Calculated properties

Sn3ZnO4 (Pmm2), sheet, 1 layer
functional: PBE+D3(BJ)
remark: doubtful
conduction band minimum below the vacuum level: 2.4 eV

ZrPtS₂Se₂ (Pm), 2D sheet, 1 ML
functional: LDA
remark: doubtful: it includes the strain energy of another functional's geometry
ΔEf: -0.9 eV atom⁻¹

alpha-quartz GeO₂ (0001) surface, film thickness 9.4 Å
functional: PBEsol+D3
valence band maximum below the vacuum level: 8.0 eV

CsKB₆H₆ (F4̄3m)
functional: r²SCAN0
calculated E_gap: 6.5 eV